Task: estimate the PBEsol + harmonic transition-state theory on rescaled r2SCAN geometries and vibrations result for oxygen interstitial migration in cubic ZrC (zirconium carbide) (Fm-3m) (lowest-energy state has O occupying a C site with that C displaced, partial pressures of H₂O and H₂ both 1 bar, assuming dilute solution and no compound) (remark: not checked against measurements; reaching this path from the most stable site may cost more).
Answer: common logarithm of the permeability coefficient in atoms per metre per second at 100 °C -28.0, common logarithm of the permeability coefficient in atoms per metre per second at 400 °C -6.3 and common logarithm of the permeability coefficient in atoms per metre per second at 800 °C 3.8

Task: estimate the r2SCAN+rVV10 + harmonic transition-state theory on rescaled r2SCAN geometries and vibrations result for iodine interstitial migration in cubic Ni₃Al (trinickel aluminide) (Pm-3m) (I replacing Al at rest, the Al atom kicked out, gas reference I2 at 1 bar, dilute, no compounds formed) (remark: not checked against measurements; run without spin, though r2SCAN would give the crystal moments; the lowest interstitial has a host atom off its site, which may take a high barrier to reach; in the undisturbed crystal it would dissolve less, bind to vacancies much more strongly and perhaps move faster; the small cell strains the interstitial, raising its energy; the small cell strains the saddle, raising its energy; one saddle of the network is mostly a move of host atoms, with an assumed prefactor; reaching this path from the most stable site may cost more).
Answer: common logarithm of the permeability coefficient in atoms per metre per second at 100 °C -87.2, common logarithm of the permeability coefficient in atoms per metre per second at 400 °C -40.7 and common logarithm of the permeability coefficient in atoms per metre per second at 800 °C -19.1